Calculations on hexagonal CaPd3Ga2 (space group P6/mmm) with r2SCAN meta-GGA yield an electrons per atom (filled shells, Pd 4d) of 9.3, a band centre from the Fermi level (filled shells, Pd 4d) of -3.45 eV, an electrons per atom (filled shells, Ga 4s) of 1.2, a band centre from the Fermi level (filled shells, Ga 4s) of -6.92 eV, an electrons per atom (filled shells, Ga 4p) of 2.3 and a band centre from the Fermi level (filled shells, Ga 4p) of -3.31 eV.